At the HSE06 level, monoclinic Na$_2$YBiTe$_4$ [#10] (biaxially strained by -2% in the (100) plane) shows a calculated E$_g$ of 2.0 eV.

At the PBEsol+D3 level, LuOI [P4/nmm] shows a calculated E$_g$ of 3.1 eV.

At the HSE06 level, orthorhombic VWMo$_2$Si$_8$ [#47] shows a calculated E$_g$ of 0.0 eV.

At the HSE06 level, anhydrite II (CaSO$_4$) (-1.6% uniaxial strain parallel to [100]) shows a calculated E$_g$ of 8.1 eV.

At the AM05 level, tetragonal HfGeO$_4$ [#88] shows a calculated E$_g$ of 4.3 eV.

At the GAM level, tetragonal RuPt [#123] (+6.75% [100]/[001] shear strain) shows a calculated E$_g$ of 0.0 eV.

At the DSH level, trigonal PbMg$_3$SeTe$_3$ [#156] shows a calculated E$_g$ of 2.4 eV.

At the HSE06 level, cubic IrNi [#221] (fixed IrAl cell) shows a calculated E$_g$ of 0.0 eV.

According to HSE06, tetragonal SrAu$_2$Sn$_2$ [#139] has a calculated E$_g$ of 0.0 eV.

At the HSE03 level, tetragonal MgInAlSe$_4$ [#82] shows a calculated E$_g$ of 2.6 eV.

Experimentally, unstrained TiSi2 (face-centred orthorhombic, Fddd) has a band gap of 0 eV (a metal, no gap). According to optB86b-vdW, C54 TiSi$_2$ [#70] (-1.2% uniaxial strain parallel to [100]) has a calculated E$_g$ of 0.0 eV.

At the HSE06 level, tetragonal Al$_3$BN$_2$P$_2$ [#115] (biaxially strained by +0.8% in the (001) plane) shows a calculated E$_g$ of 1.2 eV.